Computed values

Within PBEsol on HSE06 geometries, interstitial Rh in diamond cubic Si [Fd-3m] (charge 0, spin 1/2, about C2v symmetry, nucleus: Si with 4 Si at 2.32 to 2.40 Å and 1 Rh at 2.41 Å, 2.41 Å from the atom with the most spin, mean of 2 alike) (remark: not a gapped ground state in this method; sensitive to the k-mesh) is found to have a spin density integrated over the atom's Voronoi cell of 0.054 electrons.